Computed values

Calculations on CdCN₂ [No. 122] with PBEsol yield a low-frequency dielectric constant of 7.1.

With r2SCAN, we obtain for Zn₄O₃S [No. 121] (under 8 GPa) a low-frequency dielectric constant of 8.8.

Calculations on LuZrSbO6 [P312] with r2SCAN yield a low-frequency dielectric constant of 16.7.

With r2SCAN, we obtain for NaLi₂YP₂ [No. 164] (using the NaLi₂AcP₂ cell parameters) a low-frequency dielectric constant of 41.8.

Calculations on MoSnO₄ [No. 198] ((001) biaxial strain, ε = -1.5%) with PBEsol yield a low-frequency dielectric constant of 19.6.

Calculations on In₂LuAlSe₆ [No. 146] with PBEsol (remark: doubtful) yield a low-frequency dielectric constant of 22.7.

With r2SCAN+D4, we obtain for LiAg₂Ga₃O₆ [No. 12] a low-frequency dielectric constant of 11.1.

Calculations on RbO [No. 64] with PBEsol yield a low-frequency dielectric constant of 6.8.

Calculations on Cs3RbTe2 [P-4m2] (+1.5% biaxial strain in the (001) plane, other dimensions held) with r2SCAN+D3(BJ) yield a low-frequency dielectric constant of 5.9.

With r2SCAN, we obtain for K₂SrSnS₄ [No. 121] ((001) biaxial strain, ε = -4.5%) a low-frequency dielectric constant of 9.0.

With PBEsol+D3(BJ)-ATM, we obtain for B3 MgTe (+1% axial strain in the [001] direction) a low-frequency dielectric constant of 7.7. Experiment gives unstrained MgTe (β, wurtzite, P63mc) a static permittivity of 6.1.

With PBEsol, we obtain for RbYS₂ [No. 194] a low-frequency dielectric constant of 11.8.